According to RPBE//r2SCAN+rVV10, the reaction 2 C8H17S* → C16H34S* + S* at a full inhibitor layer of 1-octanethiol (bound by OctSH → C8H17S* + ½ H2; 5.6 per nm²) on clean TiN(100) (1.78 nm² cell) (remark: r2SCAN+rVV10 missed its lab check on layers' densities and losses; a higher saddle may lie on the way) has an activation barrier of 1.68 eV.